We ran r2SCAN on F(O)–Hᵢ in corundum (Al₂O₃) (charge -2, C1 symmetry, atom: the defect's H, with 2 Al as neighbours) and found that its bond angle θ(Al-H-Al) is 166 °.